monoclinic Br₄CsNbS (C2) | r²SCAN, an upper bound | depth of the polar well 65.5 meV per atom | barrier to reversing the polarisation 65.5 meV per atom
monoclinic BiSb₄Sc₅ (C2/m) | r2SCAN meta-GGA | shear modulus 40 GPa | Young's modulus 100 GPa